amorphous In-Ga-Zn oxide (In:Ga:Zn = 1:3:2), O atom (neighbours Ga at 1.89 Å (which has 4 O), Zn at 1.93 Å (3 O), Ga at 1.96 Å (5 O); 2.99 Å from the defect) at an O vacancy (charge 0; the missing O was bonded to 2 Ga and 1 Zn; nearest metals Ga at 1.5 Å, Ga at 1.6 Å, Zn at 1.9 Å, Ga at 3.5 Å and Zn at 3.5 Å), 1 eV broadening, energy scale calibrated to ZnO's measured peak by r2SCAN with half a core hole (remark: such values missed their lab check; a learned potential made the glass) -> peak energy of the O K-edge absorption (5th of 5 peaks) 543.5 eV